Calculated properties

Compound  Symmetry  Functional  E_form [eV/atom]
Ti7B10C2  R-3m  DFT-r2SCAN  -1.08
CuMgCoO3  P21/m  r²SCAN+U  -1.67
Zr2GeN4  P2/m  DFT-r2SCAN  -1.12
CoAl2Si  C2/m  DFT-r2SCAN  -0.24
Co2Pd6B  P-3m1  DFT-r2SCAN  -0.04
La2PdSiO6  Pnma  DFT-r2SCAN  -2.85
In2GeS5  Imm2  r²SCAN+rVV10  -0.62
MgGa2C2  P-3m1  DFT-r2SCAN  0.28
Y2Rh3Si5  C2/c  DFT-r2SCAN  -1.03
Na11Cu7O12  Cm  r²SCAN+U  -1.22
Mo2Se5  R-3m  r²SCAN+rVV10  -0.45
Ni3Ga2Ge  P6/mmm  DFT-r2SCAN  -0.32
Bi2AlO5  Pmc21  r²SCAN+rVV10  -1.86
TbFe2SiC  Cmcm  DFT-r2SCAN  -0.45
Sn3NbTe5  P3  r²SCAN+rVV10  -0.35
agricolaite (K4UO2(CO3)3)  -  DFT-HSE06  -2.17